DFT results

compound	symmetry	case	functional	result
tetragonal MgCdRh8Zn4Ge2	I4/mmm	-	r²SCAN	density of states within about 0.4 eV of the Fermi energy 0.319 states/eV per atom; ΔE_mix vs. P4/mmm MgRh4Zn2Ge and P4/mmm CdRh4Zn2Ge 2.030 meV per atom
tetragonal TaPd5Zn4	P4/mmm	neutral vacant Ta site, 40 atoms per supercell	r²SCAN	density of states within about 0.4 eV of the Fermi energy 0.324 states/eV per atom
Ni3Ge2	P2/c	As substituting for Ge (6-fold site), 1 in 12	optB88-vdW	density of states within about 0.4 eV of the Fermi energy 0.508 states/eV per atom
orthorhombic Nb2IrPdSi2	Pmc21	-	PBEsol	density of states within about 0.4 eV of the Fermi energy 0.496 states/eV per atom
trigonal Ta10Ga6C	P-31m	Pb dopant on a Ga site, 1/12 substitution	LDA	density of states within about 0.4 eV of the Fermi energy 0.441 states/eV per atom
trigonal Ti3GaCN	P-3m1	Ge dopant on a Ga site, 1/8 substitution	r²SCAN	density of states within about 0.4 eV of the Fermi energy 0.391 states/eV per atom
monoclinic cadmium(II) selenide	C2	-	PBEsol	density of states within about 0.4 eV of the Fermi energy 0.045 states/eV per atom
tetragonal V8Rh	I4/mmm	Ti dopant on a vanadium site (next to 8 V), 1/24 substitution	HSE06	density of states within about 0.4 eV of the Fermi energy 0.838 states/eV per atom
NbO-type molybdenum mononitride	-	C dopant on a N site, 1/12 substitution	r²SCAN+rVV10	density of states within about 0.4 eV of the Fermi energy 0.355 states/eV per atom
Ba2RhPdGa	P4/nmm	neutral Ga vacancy, 30-atom cell	PBEsol	density of states within about 0.4 eV of the Fermi energy 0.483 states/eV per atom
cubic Ti2Rh6B	Fm-3m	neutral antisite B on the Rh sublattice, 36 atoms per supercell	r²SCAN	density of states within about 0.4 eV of the Fermi energy 0.505 states/eV per atom
monoclinic Pt3Cu8	C2/m	neutral C interstitial defect, 33 atoms per supercell	r²SCAN+SOC	density of states within about 0.4 eV of the Fermi energy 0.367 states/eV per atom